First-principles data

Ta3MgN in No. 63
functional: r²SCAN
mean atomic volume: 16 A^3/atom